formula & space group & system & functional & result \\
\hline
AlSiO3 & P-31m & +1.5% biaxial strain in the (0001) plane, other dimensions held & GGA-PBEsol & electron effective mass 0.45 m_e \\
GaAl$_{2}$PAs$_{2}$ & Imm2 & ε$_{biax}$ = -1% in the (100) plane & GW (G0W0@PBEsol) & theoretical band gap 1.9 eV \\